With EAM (force field), we obtain for Fe3Co2Ni7 [Pmm2] (+3.6% biaxial strain in the (001) plane) a volume of 11.2 Å^3/atom.

With rev-vdW-DF2, we obtain for VCrS₄ [#187] (remark: doubtful: it includes the strain energy of another functional's geometry) a ΔE_f of -0.91 eV per atom.